formula, symmetry, functional, remark, ratio of bulk modulus to shear modulus, longitudinal speed of sound [km/s], shear-wave speed c_s [km/s], average speed of sound [km/s], θ_D [K], lower limit of lattice thermal conductivity [W/(m·K)]
Bi2TiZr6, P-62m, r2SCAN, "metallic, and in good metals electrons carry most of the heat", 2.11, 4.44, 2.39, 2.67, 279, 0.63